Simulation summary

r²SCAN predicts that Mn2AlB2 MAB phase (Cmmm) (+1% biaxial strain in the (001) plane) has a net magnetic moment μ of 0.20 Bohr magnetons per atom.